Calculated properties

Al₅N₃PAs (space group Imm2, no. 44)
functional: r²SCAN
theoretical E_gap: 0.18 eV